DFT results

C2 S1 Sn1 Y4 (#187); r2SCAN; Im ε_inter at ħω = 3 eV 6.2; Im ε_inter at ħω = 5 eV 8.2
Ni3Pt4Sb (I4/mmm); r2SCAN; Im ε_inter at ħω = 0.5 eV 84; Im ε_inter at ħω = 0.75 eV 56; Im ε_inter at ħω = 1 eV 45; Im ε_inter at ħω = 1.25 eV 35; Im ε_inter at ħω = 1.5 eV 33; Im ε_inter at ħω = 2 eV 26
Nb1 Pt5 Zn1 (#123); r2SCAN; Im ε_inter at ħω = 3 eV 32; Im ε_inter at ħω = 5 eV 7.3
MgCu (R-3m); r2SCAN; Im ε_inter at ħω = 0.5 eV 64; Im ε_inter at ħω = 0.75 eV 26; Im ε_inter at ħω = 1 eV 20; Im ε_inter at ħω = 1.25 eV 16; Im ε_inter at ħω = 1.5 eV 13; Im ε_inter at ħω = 2 eV 11
Pd2Au2In (C2/m); r2SCAN; Im ε_inter at ħω = 3 eV 8.6; Im ε_inter at ħω = 5 eV 5.8
B2 La1 Ni5 (#71); r2SCAN; Im ε_inter at ħω = 3 eV 14; Im ε_inter at ħω = 5 eV 6.0
Ag1 Ga2 Pd2 Sc1 (#164); r2SCAN; Im ε_inter at ħω = 3 eV 9.2; Im ε_inter at ħω = 5 eV 5.6
Ir1 Mg1 Pt1 Zn1 (#216); r2SCAN; Im ε_inter at ħω = 0.5 eV 18; Im ε_inter at ħω = 0.75 eV 20; Im ε_inter at ħω = 1 eV 21; Im ε_inter at ħω = 1.25 eV 23; Im ε_inter at ħω = 1.5 eV 24; Im ε_inter at ħω = 2 eV 18
Ag1 Ge2 Y2 (#127); r2SCAN; Im ε_inter at ħω = 0.5 eV 32; Im ε_inter at ħω = 0.75 eV 26; Im ε_inter at ħω = 1 eV 16; Im ε_inter at ħω = 1.25 eV 16; Im ε_inter at ħω = 1.5 eV 14; Im ε_inter at ħω = 2 eV 13
Al3 La3 Ru2 (#12); r2SCAN; Im ε_inter at ħω = 3 eV 13; Im ε_inter at ħω = 5 eV 7.4
C1 O1 Zr2 (#15); r2SCAN; Im ε_inter at ħω = 0.5 eV 49; Im ε_inter at ħω = 0.75 eV 37; Im ε_inter at ħω = 1 eV 34; Im ε_inter at ħω = 1.25 eV 25; Im ε_inter at ħω = 1.5 eV 22; Im ε_inter at ħω = 2 eV 9.0
Pt1 Yb1 (#62); r2SCAN; Im ε_inter at ħω = 0.5 eV 55; Im ε_inter at ħω = 0.75 eV 32; Im ε_inter at ħω = 1 eV 30; Im ε_inter at ħω = 1.25 eV 26; Im ε_inter at ħω = 1.5 eV 19; Im ε_inter at ħω = 2 eV 21